gaseous MnS, name: manganese monosulfide by binary-encounter-Bethe (BEB) theory on Hartree-Fock orbitals with an ωB97M-V threshold (remark: not checked against measurements; its ionization threshold is unsure; Hartree-Fock's electronic state may differ from DFT's) => peak total electron-impact ionization cross section 8.36 Å², electron energy at the peak of the ionization cross section 54 eV
gaseous W(PF3)2, name: bis(trifluorophosphine)tungsten by binary-encounter-Bethe (BEB) theory on Hartree-Fock orbitals with an ωB97M-V threshold (remark: not checked against measurements; Hartree-Fock's electronic state may differ from DFT's) => peak total electron-impact ionization cross section 16.0 Å², electron energy at the peak of the ionization cross section 94 eV
gaseous Hnacnac, name: N,N'-dimethyl-2,4-pentanediimine (enamine) by binary-encounter-Bethe (BEB) theory on Hartree-Fock orbitals with an ωB97M-V threshold => peak total electron-impact ionization cross section 21.7 Å²
gaseous Al2Me6, name: trimethylaluminium dimer by binary-encounter-Bethe (BEB) theory on Hartree-Fock orbitals with an ωB97M-V threshold (remark: not checked against measurements) => peak total electron-impact ionization cross section 23.7 Å², electron energy at the peak of the ionization cross section 69 eV
gaseous IrCl3Br, name: bromotrichloroiridium by binary-encounter-Bethe (BEB) theory on Hartree-Fock orbitals with an ωB97M-V threshold (remark: not checked against measurements; Hartree-Fock's electronic state may differ from DFT's; a ground state's spin is unsure) => peak total electron-impact ionization cross section 16.5 Å², electron energy at the peak of the ionization cross section 73 eV
gaseous SiO2, name: silicon dioxide by binary-encounter-Bethe (BEB) theory on Hartree-Fock orbitals with an ωB97M-V threshold => peak total electron-impact ionization cross section 5.26 Å²
gaseous AlF, name: aluminium monofluoride by binary-encounter-Bethe (BEB) theory on Hartree-Fock orbitals with an ωB97M-V threshold (remark: not checked against measurements) => peak total electron-impact ionization cross section 3.94 Å², electron energy at the peak of the ionization cross section 67 eV
gaseous NbCl3, name: niobium trichloride by binary-encounter-Bethe (BEB) theory on Hartree-Fock orbitals with an ωB97M-V threshold (remark: not checked against measurements; Hartree-Fock's electronic state may differ from DFT's) => peak total electron-impact ionization cross section 13.2 Å², electron energy at the peak of the ionization cross section 72 eV
gaseous CFClI, name: chlorofluoroiodomethyl radical by binary-encounter-Bethe (BEB) theory on Hartree-Fock orbitals with an ωB97M-V threshold (remark: not checked against measurements) => peak total electron-impact ionization cross section 10.2 Å², electron energy at the peak of the ionization cross section 72 eV
gaseous GeH3(NCO), name: (isocyanato)germane by binary-encounter-Bethe (BEB) theory on Hartree-Fock orbitals with an ωB97M-V threshold (remark: not checked against measurements) => peak total electron-impact ionization cross section 8.14 Å², electron energy at the peak of the ionization cross section 80 eV
gaseous RuMe4, name: tetramethylruthenium by binary-encounter-Bethe (BEB) theory on Hartree-Fock orbitals with an ωB97M-V threshold (remark: not checked against measurements; Hartree-Fock's electronic state may differ from DFT's; may be too high, from the shift of the highest orbital) => peak total electron-impact ionization cross section 20.1 Å², electron energy at the peak of the ionization cross section 70 eV
gaseous HfCl(OH)3, name: chlorotrihydroxohafnium by binary-encounter-Bethe (BEB) theory on Hartree-Fock orbitals with an ωB97M-V threshold (remark: not checked against measurements; Hartree-Fock's electronic state may differ from DFT's) => peak total electron-impact ionization cross section 12.1 Å², electron energy at the peak of the ionization cross section 84 eV
gaseous InCl2(NSi2H6), name: dichloro(disilylamido)indium by binary-encounter-Bethe (BEB) theory on Hartree-Fock orbitals with an ωB97M-V threshold (remark: not checked against measurements) => peak total electron-impact ionization cross section 18.9 Å², electron energy at the peak of the ionization cross section 71 eV
gaseous AlH2(OH), name: dihydrido(hydroxo)aluminium by binary-encounter-Bethe (BEB) theory on Hartree-Fock orbitals with an ωB97M-V threshold (remark: not checked against measurements) => peak total electron-impact ionization cross section 5.38 Å², electron energy at the peak of the ionization cross section 72 eV
gaseous PtOCl2, name: dichlorooxoplatinum by binary-encounter-Bethe (BEB) theory on Hartree-Fock orbitals with an ωB97M-V threshold (remark: not checked against measurements; its ionization threshold is unsure; Hartree-Fock's electronic state may differ from DFT's; a ground state's spin is unsure) => peak total electron-impact ionization cross section 11.6 Å², electron energy at the peak of the ionization cross section 81 eV
gaseous AsH2(NHtBu), name: (tert-butylamino)arsine by binary-encounter-Bethe (BEB) theory on Hartree-Fock orbitals with an ωB97M-V threshold (remark: not checked against measurements) => peak total electron-impact ionization cross section 17.4 Å², electron energy at the peak of the ionization cross section 72 eV
gaseous AlMe2(nBu), name: butyldimethylaluminium by binary-encounter-Bethe (BEB) theory on Hartree-Fock orbitals with an ωB97M-V threshold (remark: not checked against measurements) => peak total electron-impact ionization cross section 19.8 Å², electron energy at the peak of the ionization cross section 71 eV
gaseous Sn(SH), name: (sulfanyl)tin by binary-encounter-Bethe (BEB) theory on Hartree-Fock orbitals with an ωB97M-V threshold (remark: not checked against measurements) => peak total electron-impact ionization cross section 9.21 Å², electron energy at the peak of the ionization cross section 50 eV
gaseous RuCl2(CO)4, name: tetracarbonyldichlororuthenium by binary-encounter-Bethe (BEB) theory on Hartree-Fock orbitals with an ωB97M-V threshold (remark: not checked against measurements; Hartree-Fock's electronic state may differ from DFT's) => peak total electron-impact ionization cross section 20.6 Å², electron energy at the peak of the ionization cross section 84 eV
gaseous n-C3F7I, name: heptafluoro-1-iodopropane by binary-encounter-Bethe (BEB) theory on Hartree-Fock orbitals with an ωB97M-V threshold (remark: not checked against measurements) => peak total electron-impact ionization cross section 14.4 Å², electron energy at the peak of the ionization cross section 102 eV
gaseous MoCpMe(CO), name: carbonyl(cyclopentadienyl)(methyl)molybdenum by binary-encounter-Bethe (BEB) theory on Hartree-Fock orbitals with an ωB97M-V threshold (remark: not checked against measurements; Hartree-Fock's electronic state may differ from DFT's; a ground state's spin is unsure) => peak total electron-impact ionization cross section 21.1 Å², electron energy at the peak of the ionization cross section 76 eV
gaseous Ti(NEtMe)2, name: bis(ethylmethylamido)titanium by binary-encounter-Bethe (BEB) theory on Hartree-Fock orbitals with an ωB97M-V threshold (remark: not checked against measurements; Hartree-Fock's electronic state may differ from DFT's) => peak total electron-impact ionization cross section 25.0 Å², electron energy at the peak of the ionization cross section 75 eV
gaseous MgMe(OH), name: hydroxo(methyl)magnesium by binary-encounter-Bethe (BEB) theory on Hartree-Fock orbitals with an ωB97M-V threshold (remark: not checked against measurements) => peak total electron-impact ionization cross section 7.64 Å², electron energy at the peak of the ionization cross section 71 eV
gaseous SnCl(OH), name: chloro(hydroxo)tin by binary-encounter-Bethe (BEB) theory on Hartree-Fock orbitals with an ωB97M-V threshold (remark: not checked against measurements) => peak total electron-impact ionization cross section 8.58 Å², electron energy at the peak of the ionization cross section 70 eV
gaseous TiH4, name: titanium tetrahydride by binary-encounter-Bethe (BEB) theory on Hartree-Fock orbitals with an ωB97M-V threshold (remark: not checked against measurements; Hartree-Fock's electronic state may differ from DFT's) => peak total electron-impact ionization cross section 5.97 Å², electron energy at the peak of the ionization cross section 64 eV
gaseous ReO3F, name: fluorotrioxorhenium by binary-encounter-Bethe (BEB) theory on Hartree-Fock orbitals with an ωB97M-V threshold (remark: not checked against measurements; Hartree-Fock's electronic state may differ from DFT's) => peak total electron-impact ionization cross section 7.89 Å², electron energy at the peak of the ionization cross section 109 eV
gaseous Ru(allyl)(CO), name: (allyl)(carbonyl)ruthenium by binary-encounter-Bethe (BEB) theory on Hartree-Fock orbitals with an ωB97M-V threshold (remark: not checked against measurements; Hartree-Fock's electronic state may differ from DFT's) => peak total electron-impact ionization cross section 15.9 Å², electron energy at the peak of the ionization cross section 78 eV
gaseous CH2=C=O, name: ketene by binary-encounter-Bethe (BEB) theory on Hartree-Fock orbitals with an ωB97M-V threshold => peak total electron-impact ionization cross section 5.21 Å²
gaseous In(allyl)Me2, name: (allyl)dimethylindium by binary-encounter-Bethe (BEB) theory on Hartree-Fock orbitals with an ωB97M-V threshold (remark: not checked against measurements) => peak total electron-impact ionization cross section 17.7 Å², electron energy at the peak of the ionization cross section 73 eV
gaseous SnF4(CO), name: carbonyltetrafluorotin by binary-encounter-Bethe (BEB) theory on Hartree-Fock orbitals with an ωB97M-V threshold (remark: not checked against measurements; its ionization threshold is unsure) => peak total electron-impact ionization cross section 8.66 Å², electron energy at the peak of the ionization cross section 115 eV
gaseous HfCp2, name: bis(cyclopentadienyl)hafnium by binary-encounter-Bethe (BEB) theory on Hartree-Fock orbitals with an ωB97M-V threshold (remark: not checked against measurements; Hartree-Fock's electronic state may differ from DFT's; a ground state's spin is unsure) => peak total electron-impact ionization cross section 27.5 Å², electron energy at the peak of the ionization cross section 68 eV
gaseous BCl3(thf), name: trichloro(tetrahydrofuran)boron by binary-encounter-Bethe (BEB) theory on Hartree-Fock orbitals with an ωB97M-V threshold (remark: not checked against measurements) => peak total electron-impact ionization cross section 21.6 Å², electron energy at the peak of the ionization cross section 76 eV